Computed values

We ran r2SCAN+rVV10 on a neutral V_S center (site 3 of 7) in ordered WSe0.25S1.75 (Cm, monoclinic) (24-atom host supercell, chemical potentials taken from the elemental phases) (remark: doubtful: it includes the strain energy of another functional's geometry) and found that its ΔE_f is 3.60 eV.
We ran r2SCAN+D3(BJ)-ATM on a neutral S_Sn center in tin platinum sulfide SnPt2S6 (P-3m1, trigonal) (36-atom host supercell, chemical potentials taken from the elemental phases) (remark: doubtful: it relaxed to a cell whose proportions differ from the given one's by over 8%) and found that its ΔE_f is 3.18 eV.
We ran SevenNet-0 (machine-learned potential) on a neutral Sc-on-La antisite in La2ScAlO6 (R-3) (30-atom cell, from the pure elements) and found that its ΔE_f is 0.94 eV.
When a neutral W-on-Hf antisite (site 2 of 2) in Hf3W3C5 (Cm) (33-atom cell, from the pure elements) is calculated with r2SCAN, the ΔE_f is 2.64 eV.
We ran RPBE on a neutral Ta_i center in tantalum oxide Ta2O5 (Pbam, orthorhombic) (supercell size: 28 atoms, chemical potential limit: O-rich) and found that its ΔE_f is 13.84 eV.
When a neutral V_F center in rutile MnF2 (supercell size: 24 atoms, chemical potential limit: Mn-rich) is calculated with PBE, the ΔE_f is 1.82 eV.
When a neutral Ge_C center (site 1 of 3) in Si6C5Ge (Pmm2, orthorhombic) (48-atom host supercell, chemical potentials taken from the elemental phases) is calculated with PBEsol, the ΔE_f is 3.54 eV.
We ran PBEsol on a neutral Al_Ga center (site 3 of 3) in ordered Ga0.6Al0.4N (Cm, monoclinic) (30-atom host supercell, chemical potentials taken from the elemental phases) and found that its ΔE_f is -1.74 eV.